Computed values

a regular O atom (as a self-trapping site) near the interface of amorphous HfO2 on amorphous SiO2 (4.6 Å into the amorphous HfO2 from interface 2, at a site bonded to 2 Hf, Fermi level at the VBM of amorphous HfO2) was studied in HSE06 (remark: one site in one model; not checked against measurements), where its energy to form charge state +1 from the neutral as-built site equals -0.42 eV and its energy to form charge state 0 from the neutral as-built site equals 0.00 eV.

Within HSE06, a regular Zn atom (as a self-trapping site) near the interface of amorphous HfO2 on amorphous InGaZn4O7 (6.8 Å into the amorphous InGaZn4O7 from interface 1, at a site bonded to 4 O, Fermi level at the VBM of amorphous InGaZn4O7) (remark: one site in one model; not checked against measurements) is found to have an energy to form charge state 0 from the neutral as-built site of 0.00 eV.